crystal & space group & system & functional & remark & result \\
\hline
Se₈Sn₂TaTi & No. 10 & - & SOGGA & - & density of states within about 0.4 eV of the Fermi energy 0.365 states/eV per atom \\
La6ZrO12 & R-3 & - & r2SCAN+rVV10 & - & density of states within about 0.4 eV of the Fermi energy 1.023 states/eV per atom \\
Al₂EuGe₂ & No. 164 & - & r2SCAN & - & density of states within about 0.4 eV of the Fermi energy 1.216 states/eV per atom; spin polarization near EF 92.40 %; maximum site-projected spin moment 6.474 μB \\
AuSn₃ & No. 5 & neutral antisite tin on the gold sublattice, 32-atom cell & HSE06 & - & density of states within about 0.4 eV of the Fermi energy 0.393 states/eV per atom \\
L12 NbRh₃ & - & aluminum on the rhodium site, 4.17% Al & r2SCAN & - & density of states within about 0.4 eV of the Fermi energy 0.567 states/eV per atom \\
Hf₃N₈VZr₄ & No. 166 & - & PBEsol & - & density of states within about 0.4 eV of the Fermi energy 0.332 states/eV per atom; spin polarization near EF 3.69 %; maximum site-projected spin moment 1.260 μB \\
As₂BiPd₇ & No. 69 & - & r2SCAN & - & density of states within about 0.4 eV of the Fermi energy 0.448 states/eV per atom \\
B20 AlPt & No. 198 & - & HSE06 & doubtful & density of states within about 0.4 eV of the Fermi energy 0.159 states/eV per atom \\
Al₃RuSc₃Sn₂ & No. 189 & - & HISS+SOC & - & density of states within about 0.4 eV of the Fermi energy 0.165 states/eV per atom \\
Al₂C₂CrZr₃ & No. 156 & neutral antisite aluminum on the zirconium sublattice (site 1 of 3), 32-atom cell & PBEsol & - & density of states within about 0.4 eV of the Fermi energy 0.521 states/eV per atom; spin polarization near EF 4.64 %; total magnetization of the cell 4.421 μB; maximum site-projected spin moment 1.205 μB \\
Co₄Ir₂NiRh & No. 123 & neutral iridium vacancy defect (next to 8 Co and 4 Ni), 32-atom cell & PBEsol & - & density of states within about 0.4 eV of the Fermi energy 1.518 states/eV per atom; spin polarization near EF -12.26 %; total magnetization of the cell 24.58 μB; maximum site-projected spin moment 1.520 μB \\
Co₄CuTi₃ & No. 166 & neutral antisite copper on the titanium sublattice (8-fold site), 32-atom cell & optB88-vdW & - & density of states within about 0.4 eV of the Fermi energy 0.674 states/eV per atom \\
Ca3Pt6PdB2 & C2/m & Cu substituting for Pt, 1 in 18 & r2SCAN & - & density of states within about 0.4 eV of the Fermi energy 0.238 states/eV per atom \\
hexagonal B₂Mg & - & - & AM05 & - & density of states within about 0.4 eV of the Fermi energy 0.234 states/eV per atom \\
Co₃Sn₂Ti₂ & No. 160 & - & SOGGA11 & - & density of states within about 0.4 eV of the Fermi energy 0.597 states/eV per atom; spin polarization near EF 32.88 %; maximum site-projected spin moment 0.597 μB \\
Hf₃N₆NbTa₂ & No. 156 & - & MVS & - & density of states within about 0.4 eV of the Fermi energy 0.272 states/eV per atom \\
MoNi₂Si₂ & No. 127 & neutral antisite nickel on the molybdenum sublattice, 30-atom cell & r2SCAN+rVV10 & - & density of states within about 0.4 eV of the Fermi energy 0.273 states/eV per atom \\
C₃GePb₂Si₂ & No. 38 & - & PBEsol & - & density of states within about 0.4 eV of the Fermi energy 0.305 states/eV per atom \\
GeIrNi₃Si₃ & No. 146 & - & LDA & - & density of states within about 0.4 eV of the Fermi energy 0.343 states/eV per atom \\
LaPt₂Zn₄ & No. 136 & neutral antisite platinum on the zinc sublattice, 28-atom cell & r2SCAN & - & density of states within about 0.4 eV of the Fermi energy 0.373 states/eV per atom \\
HfNi₄Pt & No. 216 & manganese on the nickel site, 1 in 16 & HSE06 & - & density of states within about 0.4 eV of the Fermi energy 0.353 states/eV per atom; spin polarization near EF -4.22 %; total magnetization of the cell 11.24 μB; maximum site-projected spin moment 3.894 μB \\
RhSi₃Y₃ & No. 2 & neutral silicon vacancy defect (next to 3 Rh, 1 Si and 5 Y), 28-atom cell & PBEsol & - & density of states within about 0.4 eV of the Fermi energy 0.608 states/eV per atom \\
MoNbO₄ & No. 119 & neutral antisite niobium on the molybdenum sublattice, 30-atom cell & HSE06 & - & density of states within about 0.4 eV of the Fermi energy 0.101 states/eV per atom \\
C₅Ti₃VW & No. 160 & - & HSE06 & - & density of states within about 0.4 eV of the Fermi energy 0.274 states/eV per atom \\
CdPd₃ & No. 221 & - & MS2 & - & density of states within about 0.4 eV of the Fermi energy 0.856 states/eV per atom \\
CaGeTa & No. 129 & neutral carbon interstitial, 24-atom cell & HSE12s & - & density of states within about 0.4 eV of the Fermi energy 0.188 states/eV per atom \\
Al₂CuIr₂NiZr₂ & No. 115 & neutral antisite nickel on the aluminum sublattice, 32-atom cell & r2SCAN+rVV10 & - & density of states within about 0.4 eV of the Fermi energy 0.635 states/eV per atom \\
B₃RhW₃ & No. 63 & neutral boron vacancy defect (next to 2 B), 42-atom cell & HSE06 & - & density of states within about 0.4 eV of the Fermi energy 0.352 states/eV per atom \\
NTi₃Zn₃ & No. 227 & phosphorus on the nitrogen site, 1 in 4 & r2SCAN & - & density of states within about 0.4 eV of the Fermi energy 0.674 states/eV per atom \\
Hf₄PtSe₆Te₄ & No. 156 & neutral selenium vacancy defect (site 2 of 6), 45-atom cell & r2SCAN+SOC & - & density of states within about 0.4 eV of the Fermi energy 0.282 states/eV per atom \\
Pt5In & C2/m & - & r2SCAN & - & density of states within about 0.4 eV of the Fermi energy 0.846 states/eV per atom \\
Ag₃Pt₅ & No. 65 & lithium on the silver site (next to 2 Ag and 10 Pt), 16.7% Li & LDA & - & density of states within about 0.4 eV of the Fermi energy 0.852 states/eV per atom \\